First-principles data

With HSE06 on r²SCAN geometries, we obtain for a Zn atom (bonded to 4 O; 2.39 Å from the defect) at interstitial H (charge -1; as a hydroxyl; nearest metals Ga at 2.4 Å, In at 2.4 Å, Zn at 2.4 Å, In at 2.7 Å and Ga at 3.4 Å) in amorphous InGaZnO4 (cooled at 3 K/ps) (remark: such values missed their lab check; a learned potential made the glass; metals trap two of the electrons, and in HSE06 such forms are almost never as stable as charge +1; includes a lasting rearrangement of the glass) a quadrupole coupling C_Q of ⁶⁷Zn of 23.4 MHz.